DFT results

[HSE06] HfO2/InAs(001) stack (In-terminated substrate), In atom (bonded to 3 O at 2.18 to 2.21 Å and 2 As at 2.69 to 2.76 Å; 0.3 Å into the InAs from the interface) in a stack (remark: one small model of the interface): ground-state intrinsic atomic orbital (IAO) charge on the indium atom = 0.88 e
[HSE06] a-Al2O3/a-InGaZnO4 stack, In atom (bonded to 5 O at 2.00 to 2.43 Å; 2.1 Å from the defect's centre; 1.1 Å into the amorphous InGaZnO4 from the interface) at an O vacancy (charge +2; 0.4 Å into the amorphous Al2O3 from the interface) in a stack (remark: one small model of the interface; includes a wider rearrangement of the stack; atoms move off their sites): ground-state intrinsic atomic orbital (IAO) charge on the indium atom = 1.28 e
[HSE06] a-Al2O3/a-In3GaZn2O8 stack, In atom (bonded to 5 O at 2.05 to 2.40 Å; 3.2 Å from the defect's centre; 5.5 Å into the amorphous In3GaZn2O8 from the interface) at an O vacancy (charge +2; 2.8 Å into the amorphous In3GaZn2O8 from the interface) in a stack (remark: one small model of the interface; includes a wider rearrangement of the stack; atoms move off their sites): ground-state intrinsic atomic orbital (IAO) charge on the indium atom = 1.18 e
[HSE06] a-HfO2/a-In2O3 stack, In atom (bonded to 6 O at 2.16 to 2.36 Å; 7.0 Å into the amorphous In2O3 from the interface) in a stack (remark: one small model of the interface): ground-state intrinsic atomic orbital (IAO) charge on the indium atom = 1.23 e